Simulation summary

Crystal & Space group & Functional & Largest lasting moment of a d shell in the paramagnet [μB] & Largest instantaneous moment of a d shell [μB] & Mass enhancement of the quasiparticles \\
\hline
AuPd$_{3}$ & No. 65 & PBEsol+DMFT & 0.119 & 0.701 & 1.203 \\